Calculations on a substrate-free alpha-Al₂O₃ film (R-3c corundum) with (0001) orientation and 7 layers of cations (indexed on a 4.8 × 4.8 × 13.0 Å cell, 2×2 cell, bare, 1 Ga for Al per 78 Å² cell, dopants in the middle layers) with LDA on r²SCAN+rVV10 geometries (remark: not checked against measurements) yield a solution energy (taking up β-Ga2O3 and giving off corundum) of 0.081 eV per Ga and a doping-induced change in vacuum-level offset (absolute value) of 0.08 eV. With LDA on r²SCAN+rVV10 geometries, we obtain for an isolated slab with 6 metal-atom layers built from bulk P21/c ZrO₂ in the (-111) orientation (clean film with 2 Ga on the Zr sublattice and 1 O vacancy per cell (A = 44 Å²), Ga in the cation layer nearest the vacuum) (remark: not checked against measurements) a solution energy per Ga, taking up β-Ga₂O₃ and giving off monoclinic ZrO₂ of 0.531 eV per Ga and a change in vacuum-level discontinuity on dopant incorporation (surface near the dopants minus remote surface) of 0.26 eV.